Computed values

HSE06 predicts that Al on Ge's site next to Al on Ge's site in rutile GeO2 (P42/mnm) (charge -1, spin 1/2, about Cs symmetry, nucleus: Ge with 6 O at 1.84 to 1.97 Å, 1.97 Å from the atom with the most spin) (remark: the isotropic part lacks core polarization) has a ⁷³Ge Fermi contact hyperfine interaction of 8.11 MHz and a ⁷³Ge anisotropic hf coupling A_aniso (A∥ = A_iso + 2A_aniso) of 0.31 MHz.
r2SCAN on HSE06 geometries gives Mn at an interstitial site in diamond-cubic Ge (Fd-3m, cubic) (at the measured lattice, charge +2, spin 5/2, about Td symmetry, nucleus: Ge with 4 Ge at 2.45 to 2.53 Å and 1 Mn at 2.88 Å, 2.88 Å from the atom with the most spin, mean of 6 alike) (remark: the isotropic part lacks core polarization) a ⁷³Ge Fermi contact hyperfine interaction of -2.66 MHz and a ⁷³Ge anisotropic hf coupling A_aniso (A∥ = A_iso + 2A_aniso) of -0.51 MHz.
r2SCAN on HSE06 geometries predicts that an Ir dopant on a Si site in zinc-blende Si0.5Ge0.5 (an ordered alloy, charge 0, spin 1/2, about C3v symmetry, nucleus: Ge with 4 Si at 2.40 to 2.41 Å, 6.13 Å from the atom with the most spin, mean of 3 alike) (remark: the isotropic part lacks core polarization) has a ⁷³Ge Fermi contact hyperfine interaction of -9.12 MHz and a ⁷³Ge anisotropic hf coupling A_aniso (A∥ = A_iso + 2A_aniso) of -0.94 MHz.